First-principles data

[DFT-PBEsol] alpha-cristobalite SiO2 (101) surface carrying 4.9 × 10¹⁴ single silanols/cm², band of the Si-O stretch of OH bonded to Si (mixed with the bend of OH bonded to Si; motion of the slab's own bonds; 7 modes per cell) at the reacting site after the step O-MoOCl3* + NH3 → O-MoOCl2(NH2)* + HCl (earlier: MoOCl4 binds at O-H and loses Cl as HCl), cell covering 1.6 square nanometres (remark: the product may have lower forms): mean bond distance of the stretching bonds = 1.640 Å